First-principles data

Calculations on GdYIr3Ga [R3m] with GGA-PBEsol yield an atomic volume of 17.6 Å³ per atom.
Calculations on MoSi2C3 [P3m1] with r²SCAN yield a ρ0λ along c of 122.6 10⁻¹⁶ Ω m².